Crystal	Symmetry	Case	Theory	Remark	Result
nickel monoaluminide	Pm-3m, No. 221	unsupported 1.07-nm-thick nanosheet with (111) faces, made, 13 atomic planes, Al termination on each side, ordered F adsorption on the top surface at 7.1 atoms nm⁻², [1-21] transport at 300 K	RPBE on rescaled r2SCAN geometries	not checked against measurements	ballistic conductance per width 9.42 G₀/nm; ballistic conductance per cross-sectional area 0.668 ×10¹⁵ S/m²; ratio to the bulk's ballistic conductance per area 0.658; ratio to the bulk's conductivity (at the same constant relaxation time) 0.552; ratio to the clean film's ballistic conductance (along the same crystal direction) 0.953
molybdenum	Im-3m, No. 229	unsupported 0.67-nm-thick nanosheet with (110) faces, made, 3 atomic layers thick, top surface covered by an ordered nitrogen overlayer at 7.1 atoms nm⁻², T = 300 K, current ∥ [1-1-1]	RPBE on rescaled r2SCAN geometries	not checked against measurements	ballistic conductance per width (Fermi level shifted by -0.2 eV) 9.06 G₀/nm; ballistic conductance per width (Fermi level shifted by -0.1 eV) 8.45 G₀/nm; ballistic conductance per width (Fermi level shifted by +0.1 eV) 8.63 G₀/nm; ballistic conductance per width (Fermi level shifted by +0.2 eV) 8.99 G₀/nm
copper	Fm-3m, No. 225	unsupported 1.86-nm-thick nanosheet with (111) faces, made, 9 atomic layers thick, top surface covered by an ordered oxygen overlayer at 9 atoms nm⁻², T = 300 K, current ∥ [1-21]	RPBE on rescaled r2SCAN geometries	not checked against measurements; functionals differ widely on its moments	ballistic conductance per width 21.3 G₀/nm; ballistic conductance per cross-sectional area 0.863 ×10¹⁵ S/m²; ratio to the bulk's ballistic conductance per area 0.804; ratio to the bulk's conductivity (at the same constant relaxation time) 0.590; ratio to the clean film's ballistic conductance (along the same crystal direction) 0.822
NbAs	I41md	free-standing 1.18 nm thick (001) film, 8 atomic layers, unlike faces with the top one Nb-terminated, with 8.3 Cl atoms/nm² adsorbed in an ordered layer on the top face, 300 K, current along the less conductive in-plane <100> axis	PBEsol + non-self-consistent spin-orbit coupling on rescaled r2SCAN geometries	not checked against measurements	ballistic conductance per width (Fermi level shifted by -0.2 eV) 4.97 G₀/nm; ballistic conductance per width (Fermi level shifted by -0.1 eV) 4.32 G₀/nm; ballistic conductance per width (Fermi level shifted by +0.1 eV) 3.23 G₀/nm; ballistic conductance per width (Fermi level shifted by +0.2 eV) 2.02 G₀/nm
copper dialuminide	I4/mcm, No. 140	unsupported 1.84-nm-thick nanosheet with (110) faces, made, ordered hydrogen adsorption at 4.9 atoms/nm² on the upper face of a slab of 17 atomic planes, each side ending in Al initially 1.35 Å from the Al plane beneath, conduction along [001] at 300 K	PBEsol on rescaled r2SCAN geometries	not checked against measurements	ballistic conductance per width (Fermi level shifted by -0.2 eV) 16.6 G₀/nm; ballistic conductance per width (Fermi level shifted by -0.1 eV) 16.8 G₀/nm; ballistic conductance per width (Fermi level shifted by +0.1 eV) 17.4 G₀/nm; ballistic conductance per width (Fermi level shifted by +0.2 eV) 16.2 G₀/nm
ruthenium aluminide	Pm-3m, No. 221	unsupported 0.78-nm-thick nanosheet with (111) faces, made, 9 atomic planes, Al termination on each side, ordered Cl adsorption on the top surface at 6.5 atoms nm⁻², [10-1] transport at 300 K	DFT (r2SCAN)	not checked against measurements	ballistic conductance per width (Fermi level shifted by -0.2 eV) 6.15 G₀/nm; ballistic conductance per width (Fermi level shifted by -0.1 eV) 5.84 G₀/nm; ballistic conductance per width (Fermi level shifted by +0.1 eV) 6.98 G₀/nm; ballistic conductance per width (Fermi level shifted by +0.2 eV) 7.03 G₀/nm
silver	Fm-3m, No. 225	unsupported 1.16-nm-thick nanosheet with (110) faces, made, thickness 8 ML, temperature 300 K, current direction [001]	RPBE on rescaled r2SCAN geometries	not checked against measurements	ballistic conductance per width (Fermi level shifted by -0.2 eV) 10.9 G₀/nm; ballistic conductance per width (Fermi level shifted by -0.1 eV) 11.2 G₀/nm; ballistic conductance per width (Fermi level shifted by +0.1 eV) 11.0 G₀/nm; ballistic conductance per width (Fermi level shifted by +0.2 eV) 11.1 G₀/nm
Al3Sc	Pm-3m	free-standing 1.89 nm thick (111) film, 8 atomic layers, with 3.5 N atoms/nm² adsorbed in an ordered layer on the top face, 300 K, current along [10-1]	PBEsol on rescaled r2SCAN geometries	not checked against measurements	ballistic conductance per width (Fermi level shifted by -0.2 eV) 9.94 G₀/nm; ballistic conductance per width (Fermi level shifted by -0.1 eV) 8.91 G₀/nm; ballistic conductance per width (Fermi level shifted by +0.1 eV) 7.60 G₀/nm; ballistic conductance per width (Fermi level shifted by +0.2 eV) 8.13 G₀/nm